Computed values

At the r2SCAN+U+rVV10 level, Fr<sub>7</sub>Fe<sub>2</sub>Cl<sub>11</sub> (space group C2/m) shows a net magnetization of 0.00 μB per atom.
At the r²SCAN level, Nb<sub>2</sub>BC (space group P-3m1) shows a net magnetization of 0.00 μB per atom.
At the r2SCAN+rVV10 level, RbBe3O2N (space group Amm2) shows a net magnetization of 0.00 μB per atom.
According to r²SCAN, NaBeN (space group P6<sub>3</sub>/mmc) has a net magnetization of 0.00 μB per atom.